B-terminated aluminium diboride-type ScB2(11−21) covered by NiAl(110) / r2SCAN+rVV10 / separation work 3.47 J/m^2 / work of adhesion (limited to the metal's work of cohesion) 3.47 J/m^2 / contact angle 43 deg / vertical distance across the interface 1.54 Å
film of GdScO3(100) [Pnma] on La2Zr2O7(110) [Fd-3m] / r2SCAN+rVV10 / ideal work of separation (W_sep) 1.18 J/m^2 / shortest interfacial contact distance 2.16 Å / interface dipole (ID) 0.11 eV
film of Mo3Ga(100) [Pm-3n] on PtS(101) [P42/mmc] / r2SCAN+rVV10 (remark: this method failed a lab check: work of separation) / ideal work of separation (W_sep) 2.79 J/m^2
P-4m2 AlGaAs2(100) [zincblende (110)] on Pnma Sr3SiO(100) / r2SCAN+rVV10 / ideal work of separation (W_sep) 0.87 J/m^2 / shortest interfacial contact distance 2.51 Å / interface dipole (ID) 2.14 eV